Simulation summary

According to SOGGA11, TaTi2Si2C5 [P3m1] has an E_form of -0.20 eV atom⁻¹.

At the AM05 level, YCo2In [Pmma] (remark: doubtful: it includes the strain energy of another functional's geometry) shows an E_form of -0.23 eV atom⁻¹.

In experiments on Cu2SO4 (Fddd), the formation enthalpy is -748 kJ/mol (298.15 K). At the rev-vdW-DF2 level, Cu2SO4 [P2/c] shows an E_form of -0.89 eV atom⁻¹.

At the r²SCAN level, Hg2Mg6S7Se [P3m1] shows an E_form of -1.27 eV atom⁻¹.

According to OFR2, Hf2Nb7C6 [P1] (remark: doubtful: it includes the strain energy of another functional's geometry) has an E_form of -0.76 eV atom⁻¹.

At the GGA-PBEsol level, LiAgAl2Se4 [I-42m] shows an E_form of -0.80 eV atom⁻¹.

According to PET-OMAD-S (machine-learned potential), BiTeS [C2/m] has an E_form of -0.24 eV atom⁻¹.

At the GGA-PBEsol level, Ag2Zn3Al3 [R32] shows an E_form of -0.04 eV atom⁻¹.

According to r²SCAN, Zr4Pt2NiPd [P1] (P1 order with 56% unlike pairs) has an E_form of -0.89 eV atom⁻¹.

According to MACE-MPA-0+D3(BJ) (machine-learned potential), SrSc2HfO6 [R-3] has an E_form of -3.55 eV atom⁻¹.

At the GGA-PBEsol level, ordered Hf1.5Ti0.5Fe [Amm2] shows an E_form of -0.15 eV atom⁻¹.

At the rev-vdW-DF2 level, MgCdGe2O4 [Pmm2] shows an E_form of -1.45 eV atom⁻¹.

At the SevenNet-0+D3(BJ) (machine-learned potential) level, NaLiZnSe2 [P3m1] shows an E_form of -1.03 eV atom⁻¹.

According to SOGGA11, Pb5Sn2Se7 [Immm] (Immm ordering, 29% unlike pairs) has an E_form of -0.48 eV atom⁻¹.

At the HSE level, CuSnBiSb [Pm] (remark: doubtful: it includes the strain energy of another functional's geometry) shows an E_form of 0.15 eV atom⁻¹.

According to optB88-vdW, HfTiZr2S8 [C2] has an E_form of -1.82 eV atom⁻¹.

At the LDA level, BaPdCuGa [R3m] (remark: doubtful: it includes the strain energy of another functional's geometry) shows an E_form of -0.44 eV atom⁻¹.

According to GGA-PBEsol, a two-dimensional structure of cadmium(II) iodide (CdI2) has an E_form of -0.77 eV atom⁻¹.

According to WC, CsTlVF2Br4 [I-4m2] (remark: doubtful: it includes the strain energy of another functional's geometry) has an E_form of -1.68 eV atom⁻¹.

At the PET-OMat-S (machine-learned potential) level, Mg2AuZn3 [R-3m] shows an E_form of -0.28 eV atom⁻¹.

At the r²SCAN+SOC level, Hf5Te4 [I4/m] (remark: doubtful: it includes the strain energy of another functional's geometry) shows an E_form of -0.71 eV atom⁻¹.

At the vdW-DF3-opt1 level, CdHg3Zn4Se8 [P3m1] (remark: doubtful: it includes the strain energy of another functional's geometry) shows an E_form of -0.46 eV atom⁻¹.

At the GGA-PBEsol level, ErPS4 [I4_1/amd] shows an E_form of -0.89 eV atom⁻¹.

At the rev-vdW-DF2 level, SbSe2 [Pa-3] shows an E_form of -0.02 eV atom⁻¹.